formula, system, method, remark, zirconium 3d5/2 core-electron binding energy shift (ΔCEBE) from the same level in the substrate [eV]
hydroxylated (-111) surface of monoclinic ZrO2 with 4.5 bridging OH groups per nm², "surface Zr atom (bonded to 6 O, and to O of the adsorbate; 1.6 Å below the adsorbate-free surface's top heavy atom) beside adsorbed atomic O, coverage 0.75 per nm²", PBEsol ΔSCF on r²SCAN+rVV10 geometries, "its lab check passed, but had no case like this; a bond of the surface opens; less sure for a transition metal in a compound", -0.06